Computed values

| compound | symmetry | system | method | remark | result |
|---|---|---|---|---|---|
| orthorhombic PdCu3 | Pmm2 | - | PET-MAD-S 1.6 (machine-learned potential) | - | formation enthalpy -0.1 eV/atom |
| tetragonal Fr5CuO2Te | P4/mmm | -3% biaxial strain in the (110) plane | DFT-PBEsol | - | E_strain 7.517 meV atom⁻¹; mean in-plane stress σ∥ (positive = tensile) -1.096 GPa |
| orthorhombic ordered AlP0.25As0.75 | Amm2 | at 2 GPa | WC | - | cell volume per atom 22 Å³/atom |
| Ag2Zn2In2Se5S | P1 | - | DFT (r2SCAN) | - | max. Γ phonon freq. (computed cell) 299.9 cm-1; enthalpy of mixing ΔH_mix from the Cm end members AgZnInS3 and AgZnInSe3 3.511 meV atom⁻¹ |
| trigonal Mg2SCl2 | P-3m1 | - | rev-vdW-DF2 | - | polycrystalline shear modulus in the Voigt-Reuss-Hill approximation 18.76 GPa; Young's modulus E in the Hill approximation 47.21 GPa; elastic stiffness constant C11 97.67 GPa; elastic stiffness constant C12 24.32 GPa; elastic stiffness constant C13 11.45 GPa |
| ZrNbAl2Ga2 | Imm2 | - | DFT-PBEsol | - | polycrystalline P-wave velocity 6.256 km s⁻¹; polycrystalline transverse sound velocity 3.697 km s⁻¹; θD^el 483.5 K |
| Sc2SiGeO7 | Cm | -2.25% biaxial strain in the (001) plane | DFT (r2SCAN) | - | maximum distance from Ge to its first-shell neighbors 1.748 Å; strain perpendicular to the (001) plane 2.266 % |
| Mg2ZnO3 | P-3m1 | on the lattice of Mg2CdO3 | DD-r2SCANH | - | calculated lowest direct band-gap energy E_dir 5.557 eV |
| monoclinic GaAlO3 | Cm | - | DFT (r2SCAN) | - | formation enthalpy -2.6 eV/atom |
| RbBrF2 | P63/mmc | - | DFT (r2SCAN) | - | direction-averaged optical dielectric constant 2.110; static refractive index n(0) averaged over directions 1.453; birefringence (ne − no) 0.203 |
| trigonal CsSnSbBr6 | P312 | - | MACE-MPA-0 (machine-learned potential) | - | formation enthalpy -1.1 eV/atom |
| tetragonal BaGa3Mg | I4mm | - | DFT (r2SCAN) | - | lowest optical-branch frequency at the BZ center (negative for an imaginary mode) 49.39 cm-1 |
| tetragonal Sr2AuO4 | I4/mmm | - | DFT (LDA) | without LO-TO splitting | highest-frequency Γ mode without LO–TO splitting 706 cm-1 |
| tetragonal Co2HfGa | P4/mmm | +3% biaxial strain in the (001) plane, other dimensions held | DFT (r2SCAN) | - | density of states N(E) averaged over approximately EF ± 0.2 eV 0.808 states/eV per atom; Fermi velocity averaged over the Fermi surface 2.666 10⁵ m/s; E_strain 28.38 meV atom⁻¹; mean in-plane stress σ∥ (positive = tensile) 10.49 GPa |
| Al2CO | P-4m2 | - | MACE-MPA-0 (machine-learned potential) | - | polycrystalline shear modulus in the Voigt-Reuss-Hill approximation 92.75 GPa; Young's modulus E in the Hill approximation 236.2 GPa; elastic stiffness constant C11 346.1 GPa; elastic stiffness constant C12 89.38 GPa; elastic stiffness constant C13 122.3 GPa; elastic stiffness constant C33 223.3 GPa |
| In2Al3As3P2 | R3m | +1% biaxial strain in the (0001) plane | GFN1-xTB (tight binding) | - | E_strain 1.684 meV atom⁻¹; mean in-plane stress σ∥ (positive = tensile) 1.172 GPa |